Calculated properties

At the DFT-HSE06 level, alpha-alumina (R-3c) shows a calculated minimum direct band gap of 7.83 eV. When it is measured, the band gap is 8.8 eV (α, 300 K).

At the DFT-HSE06 level, orthorhombic sodium octahydrotriborate (Pmmn) shows a calculated minimum direct band gap of 6.22 eV.

According to r²SCANh, Bi2ZrO5 (P21/c) (no spin) has a calculated minimum direct band gap of 3.07 eV and a mass density of 9.13 g/cc.

According to DFT-HSE06, triclinic Bi6MoO12 (P1) has a calculated minimum direct band gap of 3.04 eV, a calculated E_gap with SO coupling of 2.52 eV, a mass density of 7.48 g/cc and an E_hull (compound itself excluded from the hull) of 51 meV atom⁻¹.

At the DFT-HSE06 level, monoclinic Ge2P2S6 (Pc) shows a calculated minimum direct band gap of 2.95 eV.

At the DFT-r2SCAN level, Nb2Ru3Sn2 (R3m) shows a calculated minimum direct band gap of 0.92 eV.

According to DFT-HSE06, orthorhombic CsTmCdSe3 (Cmcm) (remark: 4f levels left out) has a calculated minimum direct band gap of 3.15 eV and a calculated E_gap with SO coupling of 3.02 eV.

At the DFT-HSE06 level, Ag2CdSnTe2Se2 (Fmm2) shows a calculated minimum direct band gap of 0.41 eV and a calculated E_gap with SO coupling of 0.32 eV.